Compound & Symmetry & Method & Result \\
\hline
intermetallic FeCo15Ni4 & P4/mmm & DFT-r2SCAN & net magnetic moment 1.7 μB/atom \\
potassium calcium tantalum oxide KCa2Ta3O10 & P4/mmm & DFT-HSE06 & calculated band gap 3.7 eV \\
intermetallic CaMn2Ga9 & P6/mmm & DFT-r2SCAN & quadrupole coupling size (Mn) 27.2 MHz; highest NQR line (Mn) 8.16 MHz \\
rock-salt HgSe & Fm-3m & DFT-r2SCAN & interband ε2 (0.5 eV) 1.6; interband ε2 (0.75 eV) 0.33; interband ε2 (1 eV) 0.46; interband ε2 (1.25 eV) 2.4; interband ε2 (1.5 eV) 2.7; interband ε2 (2 eV) 7.3 \\
intermetallic Sr3PdCu & P21/m & DFT-r2SCAN & resistivity times mean free path along worst axis 27.8 ×10⁻¹⁶ Ω m² \\
lanthanum platinum copper germanide La2PtCu3Ge4 & P-4m2 & DFT-r2SCAN & electrons per atom (filled shells, Cu 3d) 9.7; band centre from the Fermi level (filled shells, Cu 3d) -3.47 eV; electrons per atom (filled shells, Ge 4s) 1.5; band centre from the Fermi level (filled shells, Ge 4s) -8.73 eV; electrons per atom (filled shells, Ge 4p) 3.0; band centre from the Fermi level (filled shells, Ge 4p) -3.19 eV \\
Cs4H2IBr & P2/m & r2SCAN+rVV10 & mean electron effective mass 0.55 m_e \\
titanium iron boride Ti2FeB2 & P4/mbm & DFT-r2SCAN & states at the Fermi level per eV per atom of its element (Ti 3d) 0.50; states at the Fermi level per eV per atom of its element (Fe 3d) 0.58; states at the Fermi level per eV per atom of its element (B 2p) 0.10 \\